Task: estimate the DFT (PBEsol) result for a (11-20) film of CaNbB4 (about 8 Å thick, with Mg for the outermost Ca).
Answer: vacuum work function 4.45 eV

Q: What does r²SCAN+rVV10 give for the (111) surface plane of L12 Mn3Sb (film thickness 6.5 Å)?
A: The vacuum work function is 4.03 eV.

Task: estimate the HSE06 hybrid DFT result for the (11-20) surface plane of AlCuAg2Sc4 [#166] (film thickness 7.1 Å).
Answer: vacuum work function 3.72 eV

Task: estimate the HSE06 hybrid DFT result for the (010) surface plane of Sc6Te2Se [#12] (film thickness 5.7 Å).
Answer: vacuum work function 3.19 eV

Q: What does r2SCAN meta-GGA give for a 2D sheet of NbTe3?
A: The vacuum work function is 4.95 eV.

Q: What does r2SCAN meta-GGA give for the (110) surface plane of BSi2As [#122] (film thickness 7.2 Å)?
A: The vacuum work function is 4.68 eV.

Task: estimate the HSE06 hybrid DFT result for the (010) surface plane of NiRhY3 [#11] (film thickness 3.9 Å).
Answer: vacuum work function 2.80 eV

Task: estimate the rev-vdW-DF2 result for a 2D sheet of TiAsS4 [#10] (2L).
Answer: vacuum work function 6.32 eV